Task: estimate the PBEsol ΔSCF on r2SCAN+rVV10 geometries result for a C atom (bonded to H and 2 C; one of 2 alike) of intact adsorbed NiCp2 on clean RuAl(110) (adsorbate coverage of 1.00 per nm²) (remark: its lab check passed, but had no case like this; partly dissociated, with a bond stretched by over 18%).
Answer: C 1s binding energy (referenced to the Fermi level, calibrated to one measured line) 283.86 eV

Task: estimate the HSE06 on r2SCAN geometries result for an O atom (bonded to 3 In and 1 Zn; 2.53 Å from the defect) at an O vacancy (charge +2; the missing O was bonded to 2 In and 1 Zn; nearest metals In at 2.3 Å, Zn at 2.3 Å, In at 2.7 Å, Zn at 2.8 Å and Zn at 2.9 Å) in a-InZnO (In:Zn = 1:3) (remark: such values missed their lab check; a learned potential made the glass).
Answer: ¹⁷O quadrupole coupling C_Q (eQV_zz/h) 2.04 MHz